Simulation summary

Ag₂Pd₉Mn (space group No. 123) was studied in r2SCAN with spin–orbit coupling, where its MAE per unit volume equals -0.16 MJ/m³.
Within r2SCAN with spin–orbit coupling, Al₅Sb₃Te₃ (space group No. 25) (remark: The undoped crystal's own electrons and holes change the coefficient by 10 μV/K or more up to 10¹⁸ per cm³ at 900 K, and the second set's often at heavier doping and lower temperature too. Those values hang on the gap, and on giving electrons and holes the same relaxation time. r2SCAN usually makes a gap too narrow. HSE06 gives these bands a gap of 1.43 eV) is found to have an intrinsic Seebeck coefficient along the a axis at 600 K of -34 μV K⁻¹.
Within r2SCAN+rVV10, Sr2PtSbN (space group P4/mmm) is found to have a daylight transmission at 10 nm thickness of 42 %.
Within r2SCAN with spin–orbit coupling, IrCo₂Fe (space group No. 123) is found to have a MAE per unit volume of 3.24 MJ/m³, a magnetocrystalline anisotropy energy of 0.33 meV per magnetic atom, a magnetic anisotropy field HK of 4.3 T, a magnetic hardness parameter √(K/(μ₀M_s²)) of 1.08 and a theoretical maximum energy product of 699 kJ/m³.
Cu₂Ni₉Nb (space group No. 123) was studied in r2SCAN with spin–orbit coupling, where its MAE per unit volume equals 0.29 MJ/m³, its magnetocrystalline anisotropy energy equals 0.061 meV per magnetic atom and its magnetic anisotropy field HK equals 2.5 T.
a Ni₃Sn₄/BAs (001) Schottky junction was studied in r2SCAN with HSE06 band edges (remark: this method failed its lab check), where its p-type barrier height equals 0.28 eV.
Within r2SCAN with HSE06 band edges, Hf on Sn's site in pyrite-type SnO2 (space group Pa-3) (in the growth that favours it most) (remark: further charges may be stable) is found to have a defect formation energy E^f for a mid-gap Fermi level of 0.48 eV.
Within r2SCAN with spin–orbit coupling, electrons in 2H-copper scandium oxide (space group No. 194) is found to have a peak thermoelectric power factor per relaxation time at 300 K of 16 ×10¹⁰ W/(m K² s).
V₂NiSe₄ (2L) was studied in r2SCAN+rVV10, where its layer-breathing force constant per unit area (Kz) equals 61.5 GPa/nm and its interfacial shear stiffness equals 18.2 GPa/nm.
Within r2SCAN with HSE06 band edges, a substitutional vanadium impurity at the molybdenum site in MoRb₂O₂F₄ (space group No. 40) (under the most favorable growth conditions for the defect) is found to have a defect formation energy E^f for a mid-gap Fermi level of 1.57 eV.
Ni₁₄MoTi (space group No. 123) was studied in r²SCAN, where its plasma frequency equals 2.60 eV, its Fermi-surface rms average of vF equals 1.82 ×10⁵ m/s, its product of electrical resistivity ρ and carrier mean free path λ equals 17.4 ×10⁻¹⁶ Ω m², its lowest plasma frequency ωp equals 1.72 eV, its maximum plasma frequency equals 2.94 eV and its resistivity–mean free path product along the best axis equals 14.2 ×10⁻¹⁶ Ω m².
Within r2SCAN with spin–orbit coupling, Sn₂Co₂Ti (space group No. 59) is found to have a MAE per unit volume of 0.0006 MJ/m³ and a magnetocrystalline anisotropy energy of 0.0003 meV per magnetic atom.
InZnAsSe (space group No. 160) was studied in r2SCAN+rVV10, where its rms vibrational amplitude of zinc along a single axis at T = 0 K equals 0.050 Å, its rms vibrational amplitude of indium along a single axis at T = 0 K equals 0.042 Å, its rms vibrational amplitude of arsenic along a single axis at T = 0 K equals 0.043 Å and its rms vibrational amplitude of selenium along a single axis at T = 0 K equals 0.044 Å.
Within r²SCAN, AlGa₂IrGd₃Ge₂ (space group No. 38) is found to have an iridium electric field gradient (Vzz) of -7.72 ×10²¹ V/m², a ηQ(Ir) of 0.00, an unsigned quadrupole coupling constant (QCC) of Ir of 152 MHz and a highest nuclear quadrupole resonance frequency of iridium of 76.1 MHz.
Within r2SCAN with spin–orbit coupling, Al₂FeCr₃ (space group No. 99) is found to have an orbital magnetic moment of iron with spins along c of 0.049 μB and an iron orbital moment m_orb for S ∥ a of 0.056 μB.
Pt₄B₃ (space group No. 15) was studied in r²SCAN, where its minimum unscreened plasma energy over polarizations equals 3.28 eV and its energy of the lowest plasmon mode equals 20.44 eV.